First-principles data

crystal, space group, functional, result
Ti4Mn3Pt, Pmmm, r²SCAN, ratio of the second-greatest to the greatest of the three principal plasma energies 0.82; share of sunlight that a flat surface absorbs 42 %; transmittance of daylight through a film 10 nm thick 19 %; plasmonic quality −ε1/ε2 at 633 nm 0.00; reflectance at 633 nm 55 %; contrast of the reflectance between polarisations at 633 nm 3 points
InNbS2, "P-6m2, #187", r2SCAN+rVV10, ratio of the second-greatest to the greatest of the three principal plasma energies 1; share of sunlight that a flat surface absorbs 56 %; transmittance of daylight through a film 200 nm thick 0.00 %; plasmonic quality −ε1/ε2 at 555 nm 0.00; reflectance at 555 nm 43 %; contrast of the reflectance between polarisations at 555 nm 15 points
Hf2Se, P63/mmc, r²SCAN, ratio of the second-greatest to the greatest of the three principal plasma energies 1; share of sunlight that a flat surface absorbs 55 %; transmittance of daylight through a film 200 nm thick 0.00 %; plasmonic quality −ε1/ε2 at 555 nm 0.00; reflectance at 555 nm 46 %; contrast of the reflectance between polarisations at 555 nm 6 points
LaAu3Si2, "Cmcm, #63", r²SCAN, ratio of the second-greatest to the greatest of the three principal plasma energies 0.88; share of sunlight that a flat surface absorbs 41 %; transmittance of daylight through a film 10 nm thick 25 %; plasmonic quality −ε1/ε2 at 633 nm 0.00; reflectance at 633 nm 53 %; contrast of the reflectance between polarisations at 633 nm 11 points
TaVC, "P2/m, #10", r2SCAN+rVV10, ratio of the second-greatest to the greatest of the three principal plasma energies 0.95; share of sunlight that a flat surface absorbs 45 %; transmittance of daylight through a film 10 nm thick 21 %; plasmonic quality −ε1/ε2 at 633 nm 0.00; reflectance at 633 nm 52 %; contrast of the reflectance between polarisations at 633 nm 3 points
Mg3Au2Zn, Cmmm, r²SCAN, ratio of the second-greatest to the greatest of the three principal plasma energies 0.94; share of sunlight that a flat surface absorbs 13 %; transmittance of daylight through a film 10 nm thick 22 %; plasmonic quality −ε1/ε2 at 633 nm 2.36; reflectance at 633 nm 88 %; contrast of the reflectance between polarisations at 633 nm 1 points
Ti3N, "R-3c, #167", r²SCAN, ratio of the second-greatest to the greatest of the three principal plasma energies 0.70; share of sunlight that a flat surface absorbs 45 %; transmittance of daylight through a film 10 nm thick 22 %; plasmonic quality −ε1/ε2 at 633 nm 0.00; reflectance at 633 nm 53 %; contrast of the reflectance between polarisations at 633 nm 9 points
BiPdS, "P213, #198", r²SCAN, ratio of the second-greatest to the greatest of the three principal plasma energies 1; share of sunlight that a flat surface absorbs 49 %; transmittance of daylight through a film 200 nm thick 0.00 %; plasmonic quality −ε1/ε2 at 555 nm 0.00; reflectance at 555 nm 47 %; contrast of the reflectance between polarisations at 555 nm 0 points
Mg2NiIr5B2, "P4/mbm, #127", r²SCAN, ratio of the second-greatest to the greatest of the three principal plasma energies 0.41; share of sunlight that a flat surface absorbs 41 %; transmittance of daylight through a film 200 nm thick 0.00 %; plasmonic quality −ε1/ε2 at 555 nm 0.03; reflectance at 555 nm 54 %; contrast of the reflectance between polarisations at 555 nm 9 points
Ta4NbB6, "Cmmm, #65", r²SCAN, ratio of the second-greatest to the greatest of the three principal plasma energies 0.96; share of sunlight that a flat surface absorbs 40 %; transmittance of daylight through a film 10 nm thick 24 %; plasmonic quality −ε1/ε2 at 633 nm 0.07; reflectance at 633 nm 56 %; contrast of the reflectance between polarisations at 633 nm 5 points
Mo3S3Br, "R-3, #148", r²SCAN, ratio of the second-greatest to the greatest of the three principal plasma energies 1; share of sunlight that a flat surface absorbs 62 %; transmittance of daylight through a film 200 nm thick 0.00 %; plasmonic quality −ε1/ε2 at 555 nm 0.00; reflectance at 555 nm 39 %; contrast of the reflectance between polarisations at 555 nm 1 points
Na2MgTl, P63/mmc, r²SCAN, ratio of the second-greatest to the greatest of the three principal plasma energies 1; share of sunlight that a flat surface absorbs 42 %; transmittance of daylight through a film 200 nm thick 0.00 %; plasmonic quality −ε1/ε2 at 555 nm 0.41; reflectance at 555 nm 57 %; contrast of the reflectance between polarisations at 555 nm 17 points
PrGeSi, "I41md, #109", r²SCAN, ratio of the second-greatest to the greatest of the three principal plasma energies 0.84; share of sunlight that a flat surface absorbs 34 %; transmittance of daylight through a film 10 nm thick 24 %; plasmonic quality −ε1/ε2 at 633 nm 0.51; reflectance at 633 nm 65 %; contrast of the reflectance between polarisations at 633 nm 7 points
V5Te8, "C2/m, #12", r2SCAN+rVV10, ratio of the second-greatest to the greatest of the three principal plasma energies 0.97; share of sunlight that a flat surface absorbs 58 %; transmittance of daylight through a film 10 nm thick 30 %; plasmonic quality −ε1/ε2 at 633 nm 0.00; reflectance at 633 nm 40 %; contrast of the reflectance between polarisations at 633 nm 5 points
TiTa6Mo5, "P4/mmm, #123", r2SCAN+rVV10, ratio of the second-greatest to the greatest of the three principal plasma energies 1; share of sunlight that a flat surface absorbs 35 %; transmittance of daylight through a film 10 nm thick 20 %; plasmonic quality −ε1/ε2 at 633 nm 0.00; reflectance at 633 nm 55 %; contrast of the reflectance between polarisations at 633 nm 0 points
Sc4SiS2, "Cmcm, #63", r²SCAN, ratio of the second-greatest to the greatest of the three principal plasma energies 0.89; share of sunlight that a flat surface absorbs 52 %; transmittance of daylight through a film 10 nm thick 36 %; plasmonic quality −ε1/ε2 at 633 nm 0.00; reflectance at 633 nm 39 %; contrast of the reflectance between polarisations at 633 nm 8 points